Computed values

When the reaction Ta(CH3)Br4* + H* → TaBr4* + CH4* on Al3Ta(110) is calculated with non-spin-polarized r2SCAN+rVV10//rev-vdW-DF2 in VASP (remark: the same calculation in rev-vdW-DF2 missed its lab check; these minima needn't be the lowest), the E$_{a}$,fwd (from the adjacent pre-TS minimum) is 0.701 eV and the reverse activation energy relative to the adjacent product-side local minimum is 1.928 eV.
When Si-terminated fluorite CoSi2(210) with a flat, clean surface (primitive 2D unit cell of the surface) is calculated with DFT-r2SCAN (remark: not checked against measurements), the electron interband reflection coefficient is 0.45.
We ran r2SCAN+rVV10 on MeCHO adsorbed on β-Si3N4(0001) with 6.0 F and 6.0 NH per nm² (adsorbed without dissociation, 0.67/nm²) (remark: not checked against measurements) and found that its adsorption energy, defined as E(adsorbate/surface) − E(surface) − E(free adsorbate) is -0.52 eV.
When an O vacancy with added Cl near the interface of amorphous Al2O3 on bixbyite In2O3(001) (1.2 Å into the amorphous Al2O3 from interface 1) is calculated with DFT-HSE06 (remark: one site in one model), the total spin magnetization in charge state +1 is 0.00 Bohr magnetons, the d(Cl–Al), shortest bond of the Cl atom, q = +1 is 2.211 Å and the IAO charge of the Cl atom, charge state +1 is -0.17 e.
We ran DFT-PBEsol on the surface step with line direction [1-10] on the (110) plane of moly disilicide (MoSi$_{2}$) (C11b structure, unreconstructed, one layer high, from the vicinal (2 2 -1) surface with terraces 15.6 Å wide, lowest-energy edge termination in PBEsol at midway chemical potentials, whose least coordinated atom is Si with 5 neighbours, with 1 more Si atom per period than the crystal and its terraces would have) and found that its decrease in step formation energy per step period upon structural relaxation is 102 meV, its additional missing neighbours per period along the step compared with the terraces (within 3.13 Å) is 4, its translational period parallel to the ledge is 4.51 Å and its step height is 2.26 Å.
We ran transition-state theory on optB88-vdW//r2SCAN+rVV10 on the reaction [C2H3O2]* + MoCl5 → Cl* + [C2H3O2]MoCl4* at a full inhibitor layer of acetic acid (bound by AcOH + OH* → C2H3O2* + H2O; 5.4 per nm²) on amorphous Al$_{2}$O$_{3}$ with 7.2×10¹⁴ OH/cm² (supercell area 1.11 nm², p$_{gas}$ = 10 Pa) (remark: not checked against measurements; an unconfirmed saddle; one patch of a glass that a learned potential made; other bonds change too; the product can fall back, so it assumes a further step that takes 1 s; the reference layer relaxed to a lower form; the slab has a lower form; with estimated vibrations) and found that its common logarithm of the net per-site reaction rate in s⁻¹ at 250 °C, competition from other reactions ignored is -13.8, its common logarithm of the net per-site reaction rate in s⁻¹ at 400 °C, competition from other reactions ignored is -14.2 and its common logarithm of the net per-site reaction rate in s⁻¹ at 550 °C, competition from other reactions ignored is -14.4.
When the reaction HCl(g) → Cl(surface) + 1/2 H2(g) on palladium (110) surface, bare before adsorption, with 4.7 × 10¹⁴ Cl atoms/cm² adsorbed (0.86 nm^2 surface supercell) is calculated with r2SCAN+rVV10 (remark: this method missed its lab check; its electronic state is in doubt; r2SCAN+rVV10's magnetism here may be an artefact), the average reaction energy from zero to this coverage is -1.18 eV.
We ran r2SCAN + Boltzmann transport with a constant mean free path on NaGe6As6 (space group C2/m) (r2SCAN structure, axes b < c < a) (remark: this method missed its lab check; so anisotropic that a polycrystal's value can lie far from the mean) and found that its apparent carrier concentration from the magnitude of the mean Hall coefficient at 295 K is 0.593 ×10²² cm⁻³ and its Hall mobility per nm of mean free path at 295 K is 2.84 cm²/(V s).